Simulation summary

With ωB97X-D3(BJ), we obtain for gaseous RhI(CO)2⁺ (doublet, cation of: dicarbonyliodorhodium) a lowest Hirshfeld spin population on one carbonyl ligand of -0.01 and a highest Hirshfeld spin population on one carbonyl ligand of 0.03. Calculations on gaseous Co(SiCl3)(CO)2⁺ (doublet, cation of: dicarbonyl(trichlorosilyl)cobalt) with ωB97X-D3(BJ) yield a lowest Hirshfeld spin population on one carbonyl ligand of -0.04 and a highest Hirshfeld spin population on one carbonyl ligand of 0.00. Calculations on gaseous IrMe(CO)4⁺ (doublet, cation of: tetracarbonyl(methyl)iridium) with ωB97X-D3(BJ) yield a lowest Hirshfeld spin population on one carbonyl ligand of 0.04 and a highest Hirshfeld spin population on one carbonyl ligand of 0.09. With ωB97X-D3(BJ), we obtain for gaseous Ru(C2Me2)(CO)4⁺ (doublet, cation of: (2-butyne)tetracarbonylruthenium) a lowest Hirshfeld spin population on one carbonyl ligand of 0.06 and a highest Hirshfeld spin population on one carbonyl ligand of 0.08.